Computed values

SiO2 on the polar planes of GaN, O vacancy (charge 0; 1.3 Å into the amorphous SiO2 from the interface at the N face (000-1) of GaN; nearest its centre are Si at 1.3 Å, Si at 1.5 Å and O at 2.2 Å) in a stack / PBEsol on HSE06 geometries (remark: atoms' shifts narrowly missed their lab check; one small model of the interface) / initial-state N 1s binding-energy shift caused by the defect (one atom 2.6 Å from the defect's centre) -0.04 eV / initial-state O 1s binding-energy shift caused by the defect (one atom 2.7 Å from the defect's centre) -0.12 eV / initial-state Si 2p binding-energy shift caused by the defect (one atom 2.8 Å from the defect's centre) -0.03 eV / initial-state N 1s binding-energy shift caused by the defect (one atom 2.8 Å from the defect's centre, the lower in value of 2 sorts there) -0.15 eV / initial-state N 1s binding-energy shift caused by the defect (one atom 2.8 Å from the defect's centre, the higher in value of 2 sorts there) 0.11 eV / initial-state Ga 2p binding-energy shift caused by the defect (mean over 2 atoms 3.2 Å from the defect's centre) -0.06 eV